First-principles data

When a (1 1 0)-oriented surface of Ti-Mo-Al compound Ti2MoAl in Fm-3m, cubic (film 8.9 angstroms in thickness) is calculated with PET-OMAD-S (machine-learned potential), the surface energy is 2.10 J/m². When the (110) surface of AlSb in F-43m (15.2 Å film) is calculated with PBEsol, the surface energy is 0.64 J/m². When a (1 0 0)-oriented surface of t-ZrO2 (film 5.3 angstroms in thickness) is calculated with PET-OMat-S (machine-learned potential), the surface energy is 1.60 J/m². Measurements on ZrO2 (tetragonal, P42/nmc) find a mean surface energy of 0.9 J/m² (powder, nanostructure, surface enthalpy, nanocrystalline, area from XRD crystallite size, oxide melt solution calorimetry). We ran r²SCAN on a (0 0 1)-oriented surface of B20 FeSi (film 6.6 angstroms in thickness) (remark: doubtful: it includes the strain energy of another functional's geometry) and found that its surface energy is 2.11 J/m². We ran PET-OMat-S+D3(BJ) (machine-learned potential) on the (11-20) surface of ScInAl2N4 in P3m1 (6.6 Å film) and found that its surface energy is 1.78 J/m². When the (110) surface of SiO2 in C2221 (4.3 Å film) is calculated with PBEsol, the surface energy is 0.55 J/m². Experimentally, SiO2 (phase not stated) has a mean surface energy of 0.307 J/m² (silica). We ran PBE on the (11-20) surface of PdTeSe in P3m1 (9.9 Å film) and found that its surface energy is 0.53 J/m². We ran PET-OMat-S (machine-learned potential) on a (1 1 0)-oriented surface of europium strontium oxide EuSrO2 in P4/mmm, tetragonal (film 7.7 angstroms in thickness) and found that its surface energy is 0.38 J/m².